Computed values

[optB88-vdW//rev-vdW-DF2] Langmuir–Hinshelwood step cyclo[C(C(CH3)2)CHCHC(CH2)CHCH](a) + O(a) → cyclo[C(C(CH2)(CH3))CHCHC(CH2)CHCH](a) + OH(a) over Ru(0001) (remark: not checked against measurements): reaction energy (each species adsorbed separately) = 0.35 eV